1. (110)-oriented tetragonal ordered Hf0.5Ti0.5N surface [P4/mmm], 6.5 Å thin film: PBE (remark: doubtful: it includes the strain energy of another functional's geometry) surface energy γ 1.30 J m-2
2. (001)-oriented rock-salt zirconium nitride surface, 20.5 Å thin film: r²SCAN surface energy γ 1.54 J m-2
3. (100)-oriented orthorhombic TiCoSi surface [Pnma], 12.1 Å thin film: PBE (remark: doubtful: it includes the strain energy of another functional's geometry) surface energy γ 2.70 J m-2
4. (100)-oriented alpha-tungsten diphosphide surface, 3.7 Å thin film: PET-MAD-S 1.6 (machine-learned potential) surface energy γ 1.49 J m-2
5. (10-10)-oriented rhombohedral MgZrN2 surface [R-3m], 4.7 Å thin film: PET-OMAD-S (machine-learned potential) surface energy γ 2.63 J m-2
6. (11-20)-oriented rhombohedral ordered In0.5Ga0.5As0.5Sb0.5 surface [R3m], 4.4 Å thin film: PBEsol+D3 (remark: doubtful: it includes the strain energy of another functional's geometry) surface energy γ 0.51 J m-2
7. RhIrO4 [Cmmm], (100) surface, 12.8 Å film: SevenNet-0 (machine-learned potential) surface energy γ 1.02 J m-2
8. (010)-oriented monoclinic Pd7Se2 surface [P21/c], 8.0 Å thin film: PBEsol surface energy γ 1.21 J m-2
9. (0001)-oriented A-type scandium oxide surface, 22.2 Å thin film: PET-OMat-S+D3(BJ) (machine-learned potential) surface energy γ 0.83 J m-2
10. MgCd2S3 [Pmn21], (100) surface, 4.1 Å film: r²SCAN surface energy γ 0.45 J m-2
11. GdCuAs2 [P4/nmm], (100) surface, 5.9 Å film: MACE-MPA-0 (machine-learned potential) surface energy γ 1.04 J m-2
12. chalcopyrite CuGaS2 [I-42d], (110) surface, 11.3 Å film: PET-OMat-S (machine-learned potential) surface energy γ 0.41 J m-2
13. (110)-oriented face-centered tetragonal indium surface, 14.6 Å thin film: r²SCAN surface energy γ 0.36 J m-2 [measured: In (I4/mmm): mean surface energy 0.63 J/m² (generally measured just below the melting point)]
14. (11-20)-oriented rhombohedral AuAg6 surface [R-3], 7.6 Å thin film: PET-OMat-S (machine-learned potential) surface energy γ 0.85 J m-2
15. (111)-oriented vacancy-ordered double perovskite rubidium hexachlorotellurate surface, 6.1 Å thin film: r²SCAN (remark: doubtful: it includes the strain energy of another functional's geometry) surface energy γ 0.08 J m-2
16. TiSi [Fm-3m], (110) surface, 7.2 Å film: SevenNet-0 (machine-learned potential) surface energy γ 1.62 J m-2